DFT results

Q: What does r²SCAN+rVV10 give for a free-standing (100) film of 12 cation layers cut from rock salt (Fm-3m) GaN (bare) (remark: not checked against measurements)?
A: The average surface M–N_5c bond length is 2.11 angstrom and the Bader partial charge averaged over surface nitrogen atoms bridging 5 cations is -1.65 e.